r²SCAN predicts that HfZrO4 in P21/m has a computed min. direct gap of 5.136 eV.